First-principles data

According to PBEsol+SOC, NpAsS (space group P4/nmm) has a magnetization M of 1.02 μB/atom.

According to DFT (r2SCAN), MgFePd6 (space group P4/mmm) (+2% biaxial strain in the (001) plane) has a magnetization M of 0.57 μB/atom.